DFT results

With HSE03, we obtain for a (10$\bar{1}$0)-oriented film of Rb$_2$LiCrI$_6$ (thickness ≈ 14 Å, indices referred to the ordered cell, Br substituted for the outermost I) an ionization potential of 5.7 eV.
With DFT (LDA), we obtain for the (100) surface of Ag$_2$CdSiS$_4$ in I$\bar{4}$2m (11.0 Å thick layer) an ionization potential of 6.2 eV.
Calculations on the (11$\bar{2}$0) surface of LaCuS$_2$ in P3m1 (8.1 Å thick layer) with HSE12 yield an ionization potential of 4.8 eV.
Calculations on the (100) surface of CsHO in Pnma (8.8 Å thick layer) with DFT-HSE06 yield an ionization potential of 4.6 eV.
With MGGAC, we obtain for a two-dimensional crystal of At in Cmce (3L) an ionization potential of 6.1 eV.
With TASK, we obtain for the Pb$_{Sc}$ defect in a sheet of Sc$_2$Se$_3$ (sublattice concentration 1/14) (remark: doubtful) an ionization potential of 6.6 eV.
Calculations on a (10$\bar{1}$1)-oriented film of ZrGe$_2$O$_6$ (thickness ≈ 12 Å, indices referred to the ordered cell, S substituted for the outermost O) with DFT-r2SCAN yield an ionization potential of 6.7 eV.
With DFT-r2SCAN, we obtain for the (11$\bar{2}$0) surface of CsKNa$_2$Te$_2$ in P$\bar{3}$m1 (10.7 Å thick layer) an ionization potential of 4.1 eV.